First-principles data

TaPd₅Al (space group P4/mmm) by r²SCAN -> mean interband ε2 from 800 to 2500 nm 21
Y₂RuRhGa (space group Imm2) by r²SCAN -> mean interband ε2 from 800 to 2500 nm 32
Pd2Pt5Ga (space group Pbam) by r²SCAN -> mean interband ε2 from 800 to 2500 nm 74
Tb2InGe2 (space group P4/mbm) by r²SCAN -> mean interband ε2 from 800 to 2500 nm 27
TiTaB (space group Cmcm) by r²SCAN -> mean interband ε2 from 800 to 2500 nm 24
HoZnSn₂ (space group P4/nmm) by r²SCAN -> mean interband ε2 from 800 to 2500 nm 28
La2Al2Se (space group R-3m) by r2SCAN+rVV10 -> mean interband ε2 from 800 to 2500 nm 23
Sc₄CuIn₃ (space group P4/mmm) by r²SCAN -> mean interband ε2 from 800 to 2500 nm 26
Zr₄NbNi₅Sn₅ (space group R3m) by r²SCAN -> mean interband ε2 from 800 to 2500 nm 3.0
U₅Re₃C₈ (space group P4/mbm) by r²SCAN -> mean interband ε2 from 800 to 2500 nm 36
HfNiSi₃ (space group Cmmm) by r²SCAN -> mean interband ε2 from 800 to 2500 nm 38
W₂CoRh (space group P4/mmm) by r²SCAN -> mean interband ε2 from 800 to 2500 nm 35
Pd₅BiSb (space group P4/mmm) by r²SCAN -> mean interband ε2 from 800 to 2500 nm 29
TaNbZn (space group Cmmm) by r²SCAN -> mean interband ε2 from 800 to 2500 nm 46
HfCr2Al5 (space group I4/mmm) by r²SCAN -> mean interband ε2 from 800 to 2500 nm 33
Ca₄Sn₂N (space group I4₁/amd) by r²SCAN -> mean interband ε2 from 800 to 2500 nm 12